Simulation summary

crystal; symmetry; case; method; remark; result; experimental value
HfZrIn; P4/nmm, tetragonal; (110) biaxial strain, ε∥ = -3.6%, ε⊥ = 0; BEEF-vdW; -; "density of states within about 0.2 eV of the Fermi level 0.860 states/eV per atom; energy relative to the unstrained cell 51.40 meV/atom; mean in-plane stress, positive in tension -10.64 GPa"; -
Y2RhNi; P4/mmm; -; r2SCAN meta-GGA; -; lowest optical phonon at the zone centre (negative if imaginary) 85.03 cm⁻¹; -
ordered AlP0.5Sb0.5; I-42d, tetragonal; -; HSE06 hybrid DFT; -; "lattice constant a 5.822 Å; lattice constant c 11.55 Å; density 3.505 g/cm³; mean distance to the nearest neighbour 2.458 Å; mean distance from Al to its 4 nearest neighbours 2.521 Å"; -
BaCoIrAs2; F222, orthorhombic; -; r2SCAN meta-GGA; -; "density of states within about 0.4 eV of the Fermi level 0.602 states/eV per atom; highest zone-centre vibration of the computed cell 262.0 cm⁻¹; energy of mixing from BaIr2As2 and BaCo2As2 in the I4/mmm structure 8.686 meV/atom"; -
La4Fe2Zn2BC; I4/mmm, tetragonal; -; r2SCAN meta-GGA; doubtful; volume 22.5 Å³/atom; -
CuAuI2; P-4m2, tetragonal; -; PBEsol+SOC; doubtful: it includes the strain energy of another functional's geometry; energy of mixing from CuI and AuI in the F-43m structure 7.391 meV/atom; -
HfTaNb2N4; P4mm, tetragonal; -; r2SCAN+SOC; -; density of states within about 0.2 eV of the Fermi level 0.405 states/eV per atom; -
GaAl2As3; C222, orthorhombic; -; WC; -; volume 23.0 Å³/atom; -
Cu3Ge; Pm-3m, cubic; -; WC; -; volume 12.5 Å³/atom; -
V6In2N; Fm-3m; -; GGA-PBEsol; -; formation energy -0.26 eV/atom; -
Sc2ZnO4; R3m; at 8 GPa; r2SCAN meta-GGA; -; "lattice constant a 3.331 Å; lattice constant c 25.54 Å; density 4.452 g/cm³; mean distance to the nearest neighbour 1.983 Å; shortest distance from O to its first shell of neighbours 1.923 Å; longest distance from O to its first shell of neighbours 2.154 Å"; -
3R-WS2; R3m; +1.5% shear strain between [1-100] and [11-20]; HSE06+D3(BJ); -; computed smallest direct gap 2.331 eV; unstrained WS2 (3R, R3m): smallest direct gap 2.06 eV (77 K, A exciton transition energy, exciton binding not added)